First-principles data

* HfO2 (amorphous, 6.7 surface OH per nm²), Hf atom (bonded to 4 N, and to O of the surface) of intact adsorbed Hf(NMe2)4, coverage 0.84 × 10¹⁴ cm⁻²: HSE06 ΔSCF on r2SCAN+rVV10 geometries (remark: its lab check passed, but had no case like this; one small patch, and a learned potential made the glass; its calibration, in a metal, may not carry over; at best metastable, as a reacted form is lower; a bond of the surface opens; less sure for a transition metal in a compound) core-level Hf 4f7/2 binding energy (from the vacuum level of the adsorbate-free surface, calibrated to one measured line) 20.11 eV